Simulation summary

Within HSE03, Pb$_4$Hf$_3$ZrS$_{12}$ (lead hafnium zirconium sulfide) [Pm] (remark: doubtful: it includes the strain energy of another functional's geometry) is found to have an energy of mixing from PbZrS3 and PbHfS3 in the Pnma structure of 0.257 meV/atom.